| Crystal | Symmetry | Method | Remark | Enthalpy of mixing ΔH<sub>mix</sub> from the Pmmm end members ZrTi<sub>2</sub>VSi<sub>4</sub> and HfTi<sub>2</sub>VSi<sub>4</sub> [meV per atom] |
|---|---|---|---|---|
| HfZrTi4V2Si8 | Cmmm | MS2 | doubtful: it includes the strain energy of another functional's geometry | 0.227 |